| Formula | Space group | Case | Theory | Electron band mass [m_e] |
|---|---|---|---|---|
| monoclinic Sc2GaAlO6 | Cm | +1.2% biaxial strain in the (100) plane | PBEsol | 0.46 |